[ωB97M-V//ωB97X-D3(BJ)] gaseous AlMe2(Me-amd), name: (N,N'-dimethylacetamidinato)dimethylaluminium: cation relaxation energy (E_relaxed − E_neutral geometry) = -0.29 eV
[HSE] polar orthorhombic (Pca21) Hf0.5Zr0.5O2 with La on 12.5% of the cation sites, Si on 6.25% of the cation sites and compensating vacancies on 3.12% of the O sites, stress-free, one quasi-random Hf13Zr13La4Si2O62 cell, single domain, axis 1 the long one and 3 along the polarization as counted from fluorite (remark: not checked against measurements; the polar phase is strongly distorted): elastic tensor component C44 = 57 GPa, elastic tensor component C55 = 47 GPa, elastic tensor component C66 = 54 GPa
[r2SCAN + transition-state theory with a kT/h prefactor] a C dangling bond (backed by three Si) near the interface of SiO2 on the polar faces of 4H-SiC (model 2), 0.8 Å into the 4H-SiC from interface 2, the C face, (000-1), of 4H-SiC against SiO2, total charge 0, reaction: C• + H2 → C-H + H (remark: one path at one site in one model; the same calculation in HSE06 missed its lab check): log10(k_forward [s⁻¹]), ZPE included, at 125 °C = 8.7, log10(k_forward [s⁻¹]), ZPE included, at 400 °C = 10.7, log10(k_rev/s⁻¹) with zero-point energy correction at 125 °C = 9.5, log10(k_rev/s⁻¹) with zero-point energy correction at 400 °C = 11.1
[r2SCAN + harmonic transition-state theory] O-vacancy defect near the interface of an amorphous Al2O3 film on amorphous InGaZn4O7, 2.2 Å into the amorphous InGaZn4O7 from interface 1, total charge +2, reaction: H in the O vacancy + H on a nearby anion → the vacancy + H2 (remark: one path at one site in one model; only H's modes are counted; no tunnelling; not checked against measurements): factor by which the reverse reaction is faster with hydrogen than with deuterium at 125 °C = 1.8, factor by which the reverse reaction is faster with hydrogen than with deuterium at 400 °C = 1.8
[HSE] Ce-doped Pca21 HfO2, 12.5% of cation sites, with (010)-layered dopants occupying adjacent cation planes in sequence, Hf28Ce4O64 supercell, cell shape and volume relaxed to zero stress (remark: not checked against measurements): lattice constant a = 5.281 Å, lattice parameter b = 5.087 Å, unit-cell dimension along the c axis = 5.117 Å
[optB88-vdW//rev-vdW-DF2] (1 1 1) orthorhombic Rh2Si surface (space group Pnma), outer planes as cut: Rh/Si/Si/Rh at depths of 0.0/0.6/0.8/0.9 Å, axes: 5.5 × 3.9 × 7.4 Å (remark: not checked against measurements): γ_surf (at mid-range chemical potentials) = 2.04 J m⁻²
[PBEsol on r2SCAN+rVV10 geometries] 180° domain wall on the (21-30) plane in wurtzite Al0.333Ga0.667N, IDB* domain wall, kink-to-kink distance 2½ cells, step carried by the kinks already present, one random site decoration over 216 sites (remark: not checked against measurements): σDW = 347 mJ/m²
[r2SCAN-D4/SMD//B3LYP-D4 with no outer waters] aqueous conversion of [Ta(HPO4)(OH)3(H2O)2] (distorted octahedral, singlet, ligand bound by 1 phosphoryl O, protonated at phosphoryl O) to [Ta(H2PO4)(OH)4(H2O)] (octahedral, singlet, ligand bound by 1 phosphoryl O, protonated at phosphoryl O ×2), balanced by liquid water; ligand, in any protonation state: phosphate (remark: not checked against measurements): standard Gibbs energy difference (products − reactants) at 25 °C = -3.5 kJ/mol
[rev-vdW-DF2 + harmonic transition-state theory] migration of the O atom deeper into Al3Ti at its Al-terminated (110) surface, most weakly bound atom of a 10.0 atoms/nm² O adlayer (7 per cell), the rest remaining adsorbed, from its most stable subsurface site within 2.15 Å of the surface to its most stable site at a depth of 2.15–5 Å (remark: not checked against measurements; the layer reconstructs the surface, and other reconstructions may be lower; metastable, as a structure with another adatom moved lies lower; rough, as the saddle is mainly a motion of other atoms): log₁₀(k/s⁻¹) at 200 °C = -2.0, log₁₀(k/s⁻¹) at 300 °C = 0.6, log₁₀(k/s⁻¹) at 400 °C = 2.4
[GGA-PBEsol] Cu_3 on TiN(111):F, with F in all sites of the next N layer, minimum-energy configuration found, non-reacted with the surface (remark: the same calculation in r2SCAN+rVV10 missed its lab check; a cluster changed between flat and heaped in this method; an idealized termination): average adatom–adatom binding energy per atom of the cluster, isolated-adatom reference (positive = attractive) = 1.55 eV, detachment energy of one atom to an isolated adatom = 2.04 eV, E_f/atom, referenced to the bulk metal = 2.46 eV, cluster binding energy per atom with respect to atoms in vacuum (> 0 if bound) = 1.62 eV
[PBE0-D3(BJ) on r2SCAN+rVV10 geometries] OSG (SiCOH) with one methyl group per Si atom (modeled as Si22C22O33H66), reaction Si-O + HBr → Si-Br + H-O of one molecule with one Si-O bond, at the bond giving the lowest saddle point located (remark: barely checked against measurements; the glass is a bond-switching model; probably about 0.2 eV too low, to judge by coupled cluster on molecules): reaction barrier measured from the molecule's most stable state beside the bond = 1.23 eV
[r²SCAN] melt-quenched amorphous InGaZnO4 (quench rate 270 K/ps), O atom (bonded to 1 In and 3 Zn; 2.79 Å from the defect) at interstitial H (charge -1; as a hydroxyl; nearest metals Zn at 2.2 Å, Zn at 2.3 Å, In at 2.5 Å, In at 2.6 Å and In at 2.7 Å) (remark: such values missed their lab check; a learned potential made the glass; metals trap two of the electrons, and in HSE06 such forms are almost never as stable as charge +1; includes a lasting rearrangement of the glass): C_Q (e²qQ/h) of ¹⁷O = 2.42 MHz, quadrupole asymmetry parameter η = 0.74